Calculated properties

* scheelite-type BaWO4 [I41/a], +6.75% shear strain between [001] and [110]: PBEsol conduction-band effective mass 1.66 m_e